Simulation summary

| Compound | Functional | Remark | Bond dissociation enthalpy at 298 K [kJ/mol] | Reaction entropy at 298 K and 1 bar [J/(mol K)] |
|---|---|---|---|---|
| the gas-phase reaction BiF2 → BiF + F | PBE0-D3(BJ) | not checked against measurements; spin-orbit coupling is treated only roughly | 355.9 | 106 |